DFT results

DFT-PBEsol predicts that C54 TiGe2 (with a the shortest axis and c the longest) (remark: not checked against measurements) has an areal ballistic conductance for transport normal to the (111) plane of 0.553 ×10¹⁵ S/m² and a direction-averaged specific Sharvin conductance of 0.540 ×10¹⁵ S/m².
DFT-r2SCAN gives orthorhombic Cu7Cd4As in Pnnm (r2SCAN structure, axes c < a < b) an areal ballistic conductance for transport normal to the (111) plane of 0.433 ×10¹⁵ S/m².
DFT-r2SCAN gives orthorhombic LiRh3 in Imm2 (r2SCAN structure, axes a < c < b) an areal ballistic conductance for transport normal to the (111) plane of 1.31 ×10¹⁵ S/m².
DFT-PBEsol gives orthorhombic BaAl2Si2 in Cmcm (r2SCAN structure, axes a < c < b) an areal ballistic conductance for transport normal to the (111) plane of 0.176 ×10¹⁵ S/m².